Calculated properties

formula	space group	case	method	remark	E_f [eV]
IrPt4Pd3	C2/m	neutral missing Pd atom (next to 4 Pd and 8 Pt), 32-atom cell, from the pure elements	DFT-HSE06	doubtful: it includes the strain energy of another functional's geometry	1.14